Within r²SCAN, Ca3Au4Sn2 [C2/m] (remark: metallic, and in good metals electrons carry most of the heat) is found to have a ratio of bulk to shear moduli (K/G) of 2.49, a longitudinal wave speed c_L of 3.31 km s⁻¹, a shear-wave speed c_s of 1.69 km s⁻¹, an average sound velocity of 1.90 km s⁻¹, a T_D of 197 K and a minimum lattice thermal conductivity κ_min of 0.45 W m⁻¹ K⁻¹.
Within r²SCAN, In3Pd4Zr [No. 123] is found to have a Zr 4d partial density of states at the Fermi level per eV per Zr atom of 1.07, a Pd 4d partial density of states at the Fermi level per eV per Pd atom of 0.25, an In 5s partial density of states at the Fermi level per eV per In atom of 0.075 and an In 5p partial density of states at the Fermi level per eV per In atom of 0.35.
Al3Ba2Ga5 [No. 72] was studied in r²SCAN, where its C_abs/V of a small sphere in water (400–700 nm) equals 10 μm²/μm³ and its C_abs/V of a small sphere in water (700–1350 nm) equals 4.6 μm²/μm³.
Ba4InN [No. 63] was studied in r2SCAN+rVV10, where its saturation magnetic polarisation J_s equals 0.006 T and its spin polarization ratio at the Fermi level equals 74 %.
Within r²SCAN, C2Fe2La [No. 139] is found to have an E_form of -0.1 eV/atom.
Ba2O3Pd [No. 71] was studied in r²SCAN, where its m_e*[010] equals 0.17 mₑ, its electron effective mass along the c axis equals 2.0 mₑ and its effective mass of electrons along the crystallographic a axis equals 6.5 mₑ.
Within r2SCAN+rVV10, RhBi3 [Im-3] is found to have a reflectance (λ = 450 nm) of 61 %, a reflectance (λ = 550 nm) of 60 %, a reflectance (λ = 633 nm) of 63 % and a reflectance (λ = 650 nm) of 63 %.
Within r²SCAN, AlMgZn [No. 74] is found to have an imaginary part of the interband dielectric function at 3 eV of 8.8 and an imaginary part of the interband dielectric function at 5 eV of 1.8.
Within r2SCAN+rVV10, P6SnSr7 [No. 72] is found to have a second-order elastic constant C11 of 82.1 GPa, a second-order elastic constant C12 of 30.0 GPa, a second-order elastic constant C13 of 25.9 GPa, a second-order elastic constant C22 of 68.7 GPa, a second-order elastic constant C23 of 30.7 GPa and a second-order elastic constant C33 of 56.5 GPa.
Within r2SCAN+rVV10, NiPSe3 [No. 148] is found to have an electron effective mass in the ab plane of 1.5 mₑ and an electron effective mass along the c axis of 5.2 mₑ.
Within r²SCAN, B6Ta2Y [No. 191] is found to have a bare conduction-electron plasma energy E_p of 6.30 eV, a lowest of the three principal unscreened plasma energies of 6.12 eV, a lowest bulk plasmon energy of 21.46 eV, a −ε_1/ε_2 at 633 nm of 0.03, a solar absorptance of an opaque sample of 40 % and a visible light transmission (VLT) through a 10 nm film of 29 %.
Within r²SCAN, Ga4Ir3La [No. 123] is found to have a theoretical E_g (with SOC) of 0.00 eV.